Simulation summary

Task: estimate the HSE result for the calcium-titanium pair (Ca_Al–Ti_Al) in wurtzite AlN (space group P6₃mc, #186) (charge +1, spin 1/2, about C1 symmetry, nucleus: N with 4 Al at 1.85 to 1.90 Å, 2.77 Å from the atom with the most spin).
Answer: principal ¹⁴N hyperfine value (smallest in size) 0.54 MHz, principal ¹⁴N hyperfine value (middle in size) 0.56 MHz, principal ¹⁴N hyperfine value (largest in size) 11.6 MHz and core-polarization part of the isotropic ¹⁴N hyperfine coupling -3.52 MHz

Q: What does HSE give for substitutional tantalum on the gallium site in wurtzite GaN (space group P6₃mc, #186) (charge +1, spin 1/2, about Cs symmetry, nucleus: N with 3 Ga at 1.98 Å and 1 Ta at 2.05 Å, 2.05 Å from the atom with the most spin)?
A: The principal ¹⁴N hyperfine value (smallest in size) is -0.48 MHz, the principal ¹⁴N hyperfine value (middle in size) is -5.67 MHz, the principal ¹⁴N hyperfine value (largest in size) is -5.73 MHz and the core-polarization part of the isotropic ¹⁴N hyperfine coupling is -0.40 MHz.

Task: estimate the HSE result for the hafnium-vacancy pair (Hf_Si–V_N) in beta-Si₃N₄ (charge 0, spin 1/2, on the N site with 3 Si at a mean 1.73 Å, about Cs symmetry, nucleus: N with 3 Si at 1.72 to 1.75 Å, 3.52 Å from the atom with the most spin, mean of 2 alike).
Answer: principal ¹⁴N hyperfine value (smallest in size) 9.63 MHz, principal ¹⁴N hyperfine value (middle in size) 9.77 MHz, principal ¹⁴N hyperfine value (largest in size) 16.2 MHz and core-polarization part of the isotropic ¹⁴N hyperfine coupling -1.85 MHz